{"compound": "Pb2SrHfO6", "space_group": "Fm-3m", "method": "revPBE", "V/N [Å^3/atom]": 17.6}